{"compound": "the gas-phase dissociative ionization e⁻ + V(SH)2 → V(SH) + SH⁺ + 2 e⁻", "method": "PBE0-D3(BJ)//ωB97X-D3(BJ)", "remark": "not checked against measurements", "thermochemical threshold energy at 0 K [eV]": 13.66}
{"compound": "gas-phase DEA pathway of CF₃OCF₃ with CF₃O⁻ as the ionic fragment and CF₃ as the neutral fragment", "system": "parent molecule: bis(trifluoromethyl) ether", "method": "B2GP-PLYP-D3(BJ)//ωB97X-D3(BJ)", "remark": "not checked against measurements", "thermochemical threshold energy at 0 K [eV]": -0.07}
{"compound": "gas-phase DEA pathway of (SiF₃)₂O with SiF₃O⁻ as the ionic fragment and SiF₃ as the neutral fragment", "system": "parent molecule: hexafluorodisiloxane", "method": "r²SCAN-D4//ωB97X-D3(BJ)", "remark": "not checked against measurements", "thermochemical threshold energy at 0 K [eV]": 1.87}
{"compound": "O-atom loss on electron ionization of gaseous SbO₂Cl (products: SbOCl⁺ + O + 2 e⁻)", "method": "CCSD(T)//ωB97X-D3(BJ)", "remark": "not checked against measurements", "thermochemical threshold energy at 0 K [eV]": 12.40}
{"compound": "gas-phase ion-pair formation e⁻ + CoCp(OH2) → Co(OH2)⁺ + Cp⁻ + e⁻", "method": "ωB97M-V//ωB97X-D3(BJ)", "remark": "not checked against measurements; an electronic state is unsure", "thermochemical threshold energy at 0 K [eV]": 7.64}
{"compound": "gas-phase dissociative ionization e⁻ + HfCl2(NEt2) → HfCl2⁺ + NEt2 + 2 e⁻", "method": "r²SCAN-D4//ωB97X-D3(BJ)", "remark": "not checked against measurements", "thermochemical threshold energy at 0 K [eV]": 11.47}
{"compound": "gas-phase dissociative electron attachment e⁻ + InCl2(OtBu) → InCl(OtBu) + Cl⁻", "method": "ωB97M-V//ωB97X-D3(BJ)", "remark": "not checked against measurements", "thermochemical threshold energy at 0 K [eV]": 0.18}
{"compound": "Cl-atom loss on electron ionization of gaseous InCl₃(OH₂) (products: InCl₂(OH₂)⁺ + Cl + 2 e⁻)", "method": "ωB97M-V//ωB97X-D3(BJ)", "remark": "not checked against measurements", "thermochemical threshold energy at 0 K [eV]": 11.10}
{"compound": "gas-phase electron-impact dissociative ionization ZnFBr + e⁻ → Br⁺ + ZnF + 2e⁻", "method": "PBE0-D3(BJ)//ωB97X-D3(BJ)", "remark": "not checked against measurements", "thermochemical threshold energy at 0 K [eV]": 15.56}
{"compound": "gas-phase dissociative electron attachment e⁻ + RhMeF → RhF + CH3⁻", "method": "r²SCAN-D4//ωB97X-D3(BJ)", "remark": "not checked against measurements; an electronic state is unsure", "thermochemical threshold energy at 0 K [eV]": 2.40}
{"compound": "dissociative electron attachment to gas-phase TiCl₃(OH) yielding TiCl₂(OH)⁻ + Cl", "method": "CCSD(T)//ωB97X-D3(BJ)", "remark": "not checked against measurements; some of this molecule's thresholds have a large triples correction; a structure keeps a stray imaginary mode", "thermochemical threshold energy at 0 K [eV]": 2.71}
{"compound": "gas-phase ion-pair formation e⁻ + MoCpH(CO) → MoCpH⁻ + CO⁺ + e⁻", "method": "r²SCAN-D4//ωB97X-D3(BJ)", "remark": "not checked against measurements", "thermochemical threshold energy at 0 K [eV]": 14.91}